Calculated properties

Formula & Symmetry & Case & Theory & Intragranular κ$_{lat}$ along the a axis (grain size 100 nm) [W m⁻¹ K⁻¹] & b-axis lattice thermal conductivity of a single 100 nm grain [W m⁻¹ K⁻¹] & κ$_L$ ∥ c (within one 100 nm grain) [W m⁻¹ K⁻¹] \\
\hline
orthorhombic InAlS$_3$ & Cmc2$_1$ & 300 K & r2SCAN+rVV10 & 3.5 & 0.54 & 3.3 \\